First-principles data

When CoIr5Ta2 (space group Amm2) (+1% biaxial strain in the (001) plane) is calculated with GGA-PBEsol, the calculated band gap is 0.00 eV. We ran PBEsol+DMFT on PdK2F3Br (space group Amm2) and found that its calculated band gap is 1.06 eV. When Xe (space group P6_3/mmc) (at 2 GPa) is calculated with DD-r²SCANH, the calculated band gap is 9.41 eV. Experimentally, Xe (solid, Fm-3m) at ambient pressure has a band gap of 9.32 eV (4.2 K, exciton absorption series limit). We ran PBEsol+DMFT on ordered NiWS1.5Se2.5 (space group P3m1) and found that its calculated band gap is 0.00 eV. When YbCsF3 (space group Pm-3m) is calculated with HSE06 hybrid DFT (remark: 4f levels left out), the calculated band gap is 9.47 eV. We ran HSE03 on Pd6Zn2B (space group Fm-3m) and found that its calculated band gap is 0.00 eV. We ran TPSS on Hg2PdZr (space group P4/mmm) and found that its calculated band gap is 0.00 eV. We ran HSE06 hybrid DFT on ZnSr3O4 (space group Amm2) (on the lattice of Ba3ZnO4) and found that its calculated band gap is 2.88 eV. When ZrTlAg3S4 (space group P-43m) (+0.5% biaxial strain in the (001) plane) is calculated with DD-PBE0, the calculated band gap is 3.07 eV. We ran PBE0@PBE on KAsHf2O6 (space group Amm2) (at 6 GPa) and found that its calculated band gap is 5.85 eV. We ran HSE06 hybrid DFT on RhSrBaH5 (space group Imm2) (+2.4% uniaxial strain along [100], other dimensions held) (remark: doubtful: the k-points may have missed a band edge, or a crossing of bands) and found that its calculated band gap is 0.99 eV. When Rb2MoOCl5 (space group I4mm) (+1% biaxial strain in the (110) plane) is calculated with HSE06 hybrid DFT, the calculated band gap is 2.67 eV.